DFT results

Within r2SCAN meta-GGA, the La₂YMg₂ (110) surface (space group I4/mmm) is found to have a specific surface energy of 0.84 J m⁻².